| crystal | symmetry | case | functional | remark | result |
|---|---|---|---|---|---|
| C16 RhZr2 | - | point defect Pd_Rh, 1-in-8 replacement | DFT (PBEsol) | - | density of states within about 0.4 eV of the Fermi energy 1.241 states/eV per atom |
| half-Heusler ScAuSn | F-43m | - | LAK | doubtful: it includes the strain energy of another functional's geometry | E_f -0.69 eV atom⁻¹ |
| Sn2Ge6S3Se5 | Pm | freestanding sheet, number of layers: 2 | DFT (LDA) | doubtful: the reference from which the result counts may be unsound | valence band maximum below the vacuum level 4.67 eV |
| GaIn3Te4 | I-42m | (100) face, 8.3 Å thick film | DFT (PBEsol) | - | surface energy per unit area 0.20 J m-2 |
| ZnMgTe2 | R3m | neutral point defect V_Zn (site 1 of 2), 32 atoms per supercell, pure elements as reference | r2SCAN+D3(BJ) | doubtful: it includes the strain energy of another functional's geometry | formation energy E_f 2.93 eV |
| La2TeI2 | R-3m | sheet, 1 layer | PBE+D3(BJ) | - | ⟨dNN⟩ 3.196 angstrom; thickness d from the bottommost to the topmost atom 7.693 angstrom; lattice parameter along the a axis 4.450 angstrom |
| Ni4TaTi | F-43m | point defect Zr_Ti, 1-in-4 replacement | DFT (PBE) | - | substitutional energy -0.08 eV |
| Pb2SSe | R-3m | (11-20) face, 8.6 Å thick film | PET-OMat-S (machine-learned potential) | - | surface energy per unit area 0.24 J m-2 |
| As2Te3 | C2/m | freestanding sheet, number of layers: 4 | PBEsol+D3 | - | me* 0.88 m₀ |
| WMo3 | P4/mmm | Nb substituting for W, under +1.5% of biaxial strain in the (001) plane, 12.5% Nb | DFT (PBEsol) | - | density of states within about 0.4 eV of the Fermi energy 0.584 states/eV per atom |
| MnCdTe2 | P3m1 | (11-20) face, 9.0 Å thick film | hybrid DFT (HSE06) | not the ground state | valence band maximum below the vacuum level 5.52 eV |
| HfSiC2 | P3m1 | point defect Al_Si (site 3 of 3), 1-in-9 replacement | DFT (PBE) | - | theoretical maximum gap around the Fermi energy 0.684 eV; theoretical occupied-unoccupied gap 0.000 eV |